Calculated properties

At the PBEsol level, tetragonal Pt3TiSc2 [P4/mmm] shows a shear modulus G of 39 GPa and a Young modulus of 109 GPa. At the r2SCAN+rVV10 level, Be2SnGeP4 [I-4] shows a shear modulus G of 62 GPa and a Young modulus of 150 GPa.